Simulation summary

Q: What does r2SCAN meta-GGA give for K2Ni3S2 in #166?
A: The formation energy from the elements is -0.42 eV/atom.

Q: What does DFT (PBE) give for La2Yb3Br12 in #147?
A: The formation energy from the elements is -1.91 eV/atom.

Task: estimate the r2SCAN meta-GGA result for Mn3FeBeB3 in #6.
Answer: formation energy from the elements -0.34 eV/atom

Task: estimate the DFT (PBE) result for YIr3 in R-3m.
Answer: formation energy from the elements -0.58 eV/atom